First-principles data

Crystal	Space group	Functional	Theoretical band gap [eV]
BaSb2O6	P-31m	HSE06 hybrid DFT	4.83
triclinic Cu7Zn5	P-1, no. 2	r2SCAN meta-GGA	0.00